Calculated properties

Q: What does DFT-PBE give for TiNbO₄(100) (#113) (t_film = 4.8 Å)?
A: The net moment is 0.10 μB/atom.

Task: estimate the PET-OMAD-S (machine-learned potential) result for HfZr₃O₈ (#71).
Answer: volume 12.6 Å³/atom

Task: estimate the PBE+D3(BJ) result for Fe substituting for Mo in WMoS2Se2 (P-6m2) (1 in 4).
Answer: net spin moment of the cell 2.028 μB and largest spin moment on one atom 1.846 μB

Task: estimate the MACE-MPA-0 (machine-learned potential) result for the (110) surface of RhCoAl2 (P4/mmm) (4.2 Å film).
Answer: surface energy 2.01 J/m2